{"compound": "layered perovskite Rb2MgF4", "system": "at 300 K", "method": "r2SCAN", "median mean free path of heat-carrying phonons [nm]": 21, "median group speed of heat-conducting phonon modes [km/s]": 2.3, "median τph (heat carriers) [ps]": 7.8}